Al2KO4Rb (I-4, No. 82) by M06-SX (remark: doubtful: it includes the strain energy of another functional's geometry) => energy of mixing from RbAlO2 and KAlO2 in the I-42d structure 6.625 meV/atom